First-principles data

With scalar-relativistic r2SCAN, we obtain for an isolated pair of neutral Ga and Pt atoms (lowest electronic state found, positive if the Pt end is positive) an electric dipole moment μ(r = 0.35 Å) of -1.08 D, an electric dipole moment μ(r = 0.4 Å) of -1.80 D, an electric dipole moment μ(r = 0.45 Å) of -2.95 D, an electric dipole moment μ(r = 0.5 Å) of -2.95 D, an electric dipole moment μ(r = 0.6 Å) of -2.43 D and an electric dipole moment μ(r = 0.7 Å) of -1.75 D. With ωB97M-V without VV10//ωB97X-D3(BJ), we obtain for gaseous AlO(OH) (name: hydroxooxoaluminium) a μ of 5.47 D. With ωB97M-V without VV10//ωB97X-D3(BJ), we obtain for gaseous ZnCl(iPr-amd) (name: chloro(N,N'-diisopropylacetamidinato)zinc) a μ of 5.59 D. With ωB97M-V without VV10//ωB97X-D3(BJ), we obtain for gaseous Ti(NEtMe)4 (name: tetrakis(ethylmethylamido)titanium) a μ of 0.11 D. With scalar-relativistic r2SCAN, we obtain for an isolated neutral Se–La atom pair (lowest electronic state found, positive when La carries the partial positive charge) an electric dipole moment μ(r = 1.3 Å) of 1.71 D, an electric dipole moment μ(r = 1.4 Å) of 2.20 D, an electric dipole moment μ(r = 1.5 Å) of 0.41 D, an electric dipole moment μ(r = 1.6 Å) of -0.70 D, an electric dipole moment μ(r = 1.8 Å) of 0.86 D and an electric dipole moment μ(r = 2 Å) of 2.59 D. Calculations on gaseous GaC5H12N, the monomer of Ga2(C5H10N)2H4 (C5H10N has SMILES C1CC[N-]CC1) (from the crystal with space group P21/c, 2 formula units per primitive cell) with rev-vdW-DF2 yield a dipole moment μ of 1.10 D and a lowest harmonic frequency of 72 cm^-1. Calculations on an isolated neutral Zn–Sn atom pair (lowest electronic state found, positive when Sn carries the partial positive charge) with scalar-relativistic r2SCAN yield an electric dipole moment μ(r = 0.3 Å) of -1.19 D, an electric dipole moment μ(r = 0.35 Å) of 1.02 D, an electric dipole moment μ(r = 0.4 Å) of -1.76 D, an electric dipole moment μ(r = 0.45 Å) of -1.49 D, an electric dipole moment μ(r = 0.5 Å) of -1.00 D and an electric dipole moment μ(r = 0.6 Å) of -1.79 D. Calculations on an isolated neutral Pd–Ir atom pair (lowest electronic state found, positive when Ir carries the partial positive charge) with scalar-relativistic r2SCAN yield an electric dipole moment μ(r = 0.4 Å) of -0.69 D, an electric dipole moment μ(r = 0.45 Å) of 0.45 D, an electric dipole moment μ(r = 0.5 Å) of -1.72 D, an electric dipole moment μ(r = 0.6 Å) of 0.82 D, an electric dipole moment μ(r = 0.7 Å) of -0.38 D and an electric dipole moment μ(r = 0.8 Å) of -0.08 D. Calculations on an isolated neutral Ca–La atom pair (lowest electronic state found, positive when La carries the partial positive charge) with scalar-relativistic r2SCAN yield an electric dipole moment μ(r = 2 Å) of -0.03 D, an electric dipole moment μ(r = 2.2 Å) of 1.22 D, an electric dipole moment μ(r = 2.4 Å) of 2.41 D, an electric dipole moment μ(r = 2.6 Å) of 1.19 D and an electric dipole moment μ(r = 2.8 Å) of 2.28 D. With PBE0-D3(BJ), we obtain for gaseous InMe2(OSiMe3) an electric dipole moment of 2.64 D, an E_HOMO of -7.21 eV, a calculated ΔE_HOMO-LUMO of 6.30 eV, a zero-point energy (ZPE) of 487.3 kJ mol⁻¹, an absolute entropy at 298 K (standard state) of 530 J/(mol K) and a wavenumber of the strongest IR-active mode in the harmonic approximation of 985 cm^-1. With ωB97M-V without VV10//ωB97X-D3(BJ), we obtain for gaseous MoSF (name: fluorosulfidomolybdenum) a μ of 1.73 D. With ωB97M-V without VV10//ωB97X-D3(BJ), we obtain for gaseous HfCl3(dmp) (name: trichloro(3-dimethylaminopropyl)hafnium) a μ of 6.26 D. With scalar-relativistic r2SCAN, we obtain for an isolated neutral Cd–Te atom pair (lowest electronic state found, positive when Te carries the partial positive charge) an electric dipole moment μ(r = 0.35 Å) of -2.07 D, an electric dipole moment μ(r = 0.4 Å) of -2.36 D, an electric dipole moment μ(r = 0.45 Å) of -2.68 D, an electric dipole moment μ(r = 0.5 Å) of -0.70 D, an electric dipole moment μ(r = 0.6 Å) of -0.69 D and an electric dipole moment μ(r = 0.7 Å) of 0.55 D. With scalar-relativistic r2SCAN, we obtain for an isolated neutral Co–Os atom pair (lowest electronic state found, positive when Os carries the partial positive charge) an electric dipole moment μ(r = 0.8 Å) of 0.41 D, an electric dipole moment μ(r = 0.9 Å) of 0.41 D, an electric dipole moment μ(r = 1 Å) of 0.50 D, an electric dipole moment μ(r = 1.1 Å) of -0.46 D, an electric dipole moment μ(r = 1.2 Å) of -0.37 D and an electric dipole moment μ(r = 1.3 Å) of -0.24 D. With ωB97X-D3(BJ), we obtain for gaseous Rh(CH3O)(CO)4 a dipole moment μ of 2.34 D. With ωB97X-D3(BJ), we obtain for gaseous Re(SiH3)F5 a dipole moment μ of 2.25 D. With ωB97X-D3(BJ), we obtain for gaseous W(BCl2O)Cl5 a dipole moment μ of 0.66 D. With PBE0-D3(BJ), we obtain for gaseous W(NtBu)2(NH2)2 an electric dipole moment of 0.06 D, an E_HOMO of -6.27 eV, a calculated ΔE_HOMO-LUMO of 5.86 eV, a zero-point energy (ZPE) of 799.1 kJ mol⁻¹, an absolute entropy at 298 K (standard state) of 584 J/(mol K) and a wavenumber of the strongest IR-active mode in the harmonic approximation of 1307 cm^-1. Calculations on gaseous Rh(CO)4 (name: tetracarbonylrhodium) with ωB97M-V without VV10//ωB97X-D3(BJ) yield a μ of 0.01 D. Calculations on an isolated pair of neutral Cr and Zr atoms (lowest electronic state found, positive if the Zr end is positive) with scalar-relativistic r2SCAN yield an electric dipole moment μ(r = 1.2 Å) of 0.23 D, an electric dipole moment μ(r = 1.3 Å) of 0.26 D, an electric dipole moment μ(r = 1.4 Å) of 0.38 D, an electric dipole moment μ(r = 1.5 Å) of 1.25 D, an electric dipole moment μ(r = 1.6 Å) of 1.34 D and an electric dipole moment μ(r = 1.8 Å) of 0.30 D. Calculations on an isolated pair of neutral O and Os atoms (lowest electronic state found, positive if the Os end is positive) with scalar-relativistic r2SCAN yield an electric dipole moment μ(r = 0.2 Å) of -0.52 D, an electric dipole moment μ(r = 0.25 Å) of -1.03 D, an electric dipole moment μ(r = 0.3 Å) of -0.89 D, an electric dipole moment μ(r = 0.35 Å) of 0.68 D, an electric dipole moment μ(r = 0.4 Å) of 1.32 D and an electric dipole moment μ(r = 0.45 Å) of 1.55 D. With PBE0-D3(BJ), we obtain for gaseous Zr(OMe)3(OEt) an electric dipole moment of 0.15 D, an E_HOMO of -7.48 eV, a calculated ΔE_HOMO-LUMO of 7.21 eV, a zero-point energy (ZPE) of 508.4 kJ mol⁻¹, an absolute entropy at 298 K (standard state) of 568 J/(mol K) and a wavenumber of the strongest IR-active mode in the harmonic approximation of 1214 cm^-1. Calculations on gaseous MoO(NEt2)4 with PBE0-D3(BJ) yield an electric dipole moment of 2.66 D, an E_HOMO of -5.56 eV, a calculated ΔE_HOMO-LUMO of 3.87 eV, a zero-point energy (ZPE) of 1474.3 kJ mol⁻¹, an absolute entropy at 298 K (standard state) of 777 J/(mol K) and a wavenumber of the strongest IR-active mode in the harmonic approximation of 3045 cm^-1. Calculations on gaseous HfCl2(OH)2 with PBE0-D3(BJ) yield an electric dipole moment of 3.87 D, an E_HOMO of -8.97 eV, a calculated ΔE_HOMO-LUMO of 8.23 eV, a zero-point energy (ZPE) of 70.1 kJ mol⁻¹, an absolute entropy at 298 K (standard state) of 401 J/(mol K) and a wavenumber of the strongest IR-active mode in the harmonic approximation of 4028 cm^-1.